Relaxed structures from a DFT study of the aqueous oxidation of the Si-Si bond of SiH(NH2)2-SiH3 (a cluster model of silicon-rich nitride) by HO2⁻; 3 further explicit waters, multistep oxidation

They can include metastable forms and fragments. Learned potentials proposed many of the starting structures.

The reactants' complex (15 H, 2 N, 5 O and 2 Si atoms, charge -1, singlet), relaxed in B3LYP-D4 in a continuum of water:
24
pbc="F F F"
N -0.269 -1.816 -0.704
Si -1.564 -1.471 0.411
N -1.984 0.198 0.231
Si -0.749 -2.05 2.541
O 1.471 1.244 -0.878
O 1.984 -0.1 -0.6
O -0.801 1.126 -2.282
O 3.526 2.56 -1.807
O 0.322 1.878 1.372
H -0.49 -1.703 -1.696
H 0.199 -2.716 -0.58
H -2.823 -2.218 0.127
H -1.363 0.885 0.674
H -2.957 0.444 0.411
H -0.31 -3.473 2.607
H -1.809 -1.853 3.568
H 0.413 -1.198 2.912
H 1.165 -0.664 -0.608
H -1.381 0.805 -1.557
H 0.092 1.157 -1.827
H 3.529 2.407 -2.763
H 2.728 2.038 -1.463
H 0.282 2.844 1.416
H 0.792 1.674 0.494

The products' complex (15 H, 2 N, 5 O and 2 Si atoms, charge -1, singlet), relaxed in B3LYP-D4 in a continuum of water:
24
pbc="F F F"
N 1.464 1.874 1.848
Si 1.13 0.141 0.846
N 0.791 -1.723 0.116
Si -3.045 -2.08 -0.485
O -0.464 0.248 1.325
O -1.918 -0.941 -0.511
O 1.675 3.254 -1.153
O -0.418 0.315 -2.367
O 1.601 0.722 -0.57
H 0.941 2.657 1.447
H 2.454 2.134 1.816
H 2.082 -0.481 1.806
H 0.737 -2.435 0.849
H -0.118 -1.724 -0.375
H -3.668 -2.326 -1.827
H -2.525 -3.415 -0.037
H -4.188 -1.772 0.437
H 1.203 1.811 2.836
H 1.637 2.267 -0.911
H 1.52 -2.014 -0.54
H -1.054 -0.162 -1.77
H -1.102 -0.229 0.709
H 0.906 3.397 -1.722
H 0.358 0.485 -1.767

An intermediate (15 H, 2 N, 5 O and 2 Si atoms, charge -1, singlet), relaxed in B3LYP-D4 in a continuum of water:
24
pbc="F F F"
N 0.6 2.444 0.076
Si -0.202 0.995 -0.506
N -1.878 0.651 -0.05
Si 1.019 -0.675 -1.67
O -0.054 0.742 2.32
O 0.395 0.109 1.07
O 3.063 0.099 1.558
O -2.571 -1.943 -0.734
O -0.621 -2.456 1.276
H 1.487 2.375 0.573
H 0.595 3.271 -0.516
H -0.633 1.609 -1.864
H -2.575 1.281 -0.446
H -2.066 0.533 0.946
H 0.094 -1.459 -2.548
H 1.963 0.008 -2.61
H 1.84 -1.689 -0.942
H -0.226 -1.553 1.239
H 2.096 0.071 1.34
H 0.059 1.691 2.106
H -2.335 -0.979 -0.573
H -2.196 -2.148 -1.604
H 3.464 -0.558 0.97
H -1.32 -2.419 0.589

An intermediate (15 H, 2 N, 5 O and 2 Si atoms, charge -1, singlet), relaxed in B3LYP-D4 in a continuum of water:
24
pbc="F F F"
N 1.488 1.732 -2.127
Si 0.632 1.063 -0.201
N 1.892 -0.131 -0.239
Si -1.363 0.769 -1.429
O 0.06 0.775 1.418
O -0.404 -0.6 1.638
O -0.68 -2.499 -0.185
O 1.43 -1.665 3.145
O -2.9 -0.324 2.318
H 1.47 1.046 -2.888
H 2.47 1.981 -1.978
H 0.95 2.473 0.168
H 2.262 -0.482 -1.119
H 1.795 -0.891 0.43
H -2.52 0.241 -0.654
H -1.186 -0.125 -2.611
H -1.808 2.083 -1.99
H 1.024 2.576 -2.474
H -1.639 -2.584 -0.284
H -3.358 -0.122 1.49
H 0.723 -1.249 2.545
H 2.144 -1.925 2.545
H -1.925 -0.426 2.049
H -0.558 -1.717 0.433
